Crystal  Space group  Case  Functional  Remark  ΔEf [eV]
SrCa2YPt  P4/mmm  neutral yttrium-site vacancy (V_Y), relative to the pure elements, supercell of 30 atoms  HSE06 hybrid DFT  doubtful: it includes the strain energy of another functional's geometry  1.5
In3PSb2  P3m1  neutral indium-site vacancy (V_In) (site 5 of 6), relative to the pure elements, supercell of 36 atoms  r2SCAN meta-GGA  doubtful  2.9
TaMoS3Te  Pm  neutral Ta vacancy (4-fold site), 24-atom cell, from the pure elements  r²SCAN+rVV10  -  3.7
LaZn5Ga7  C2  neutral zinc-site vacancy (V_Zn) (next to 6 Ga and 4 Zn), relative to the pure elements, supercell of 26 atoms  r²SCAN+rVV10  -  0.0